Q: What does hybrid DFT (HSE06) give for hafnium zirconate in P-4m2?
A: The computed band gap is 5.97 eV.